Computed values

HSE06 gives monoclinic AlTaO3 (#12) a formation energy of -2.2 eV per atom.

HSE06 predicts that perovskite NaSbO3 has a formation energy of -1.6 eV per atom.

r2SCAN gives tetragonal CaAg16Mg7Ge8O32 (#82) a formation energy of -1.5 eV per atom.

r²SCAN+rVV10 predicts that monoclinic Ag3Sc(PO4)2 (#12) has a formation energy of -2.1 eV per atom.

r2SCAN predicts that monoclinic Zr3N2 (#12) has a formation energy of -1.6 eV per atom.

r2SCAN predicts that Ti7MoN8 (Fm-3m) has a formation energy of -1.7 eV per atom.

r2SCAN gives tetragonal LaScGe (#139) a formation energy of -0.8 eV per atom.

r²SCAN+rVV10 gives triclinic MoTe6O6F30 (#2) a formation energy of -2.1 eV per atom.

r2SCAN gives hexagonal TbMgAg (#189) a formation energy of -0.3 eV per atom.

r2SCAN gives tetragonal Ru2SiB2 (#139) a formation energy of -0.5 eV per atom.

r²SCAN+rVV10 predicts that orthorhombic PrCrThN3 (#44) has a formation energy of -1.5 eV per atom.

vdW-DF-cx predicts that Mg3MoO6 (R-3) has a formation energy of -2.5 eV per atom.

r2SCAN gives HoThCo4 (Pmmm) a formation energy of -0.1 eV per atom.

r2SCAN predicts that La3Ru2Sn3 (Cmcm) has a formation energy of -0.6 eV per atom.

HSE06 predicts that Cu2CdSnSe2S2 (C2) has a formation energy of -0.5 eV per atom.

PBEsol gives hexagonal Hf6BeSb2 (#189) a formation energy of -0.5 eV per atom.

r²SCAN+rVV10 gives triclinic NiV9O15 (#2) a formation energy of -2.6 eV per atom.

r²SCAN+U+rVV10 gives Rb2NaMoCl6 (Fm-3m) a formation energy of -1.9 eV per atom.

r2SCAN gives orthorhombic NaY4Se5 (#71) a formation energy of -2.0 eV per atom.

r2SCAN gives Sc4Ga2O (I4/mmm) a formation energy of -1.3 eV per atom.

r2SCAN predicts that tetragonal CuMg2GaSe4 (#82) has a formation energy of -1.0 eV per atom.

r²SCAN+rVV10 predicts that hexagonal SrPd3In2 (#191) has a formation energy of -0.7 eV per atom.

PBEsol predicts that monoclinic Hf15CuGe16 (#8) has a formation energy of -0.6 eV per atom.

r2SCAN predicts that cubic ZnGa5O8 (#216) has a formation energy of -1.9 eV per atom.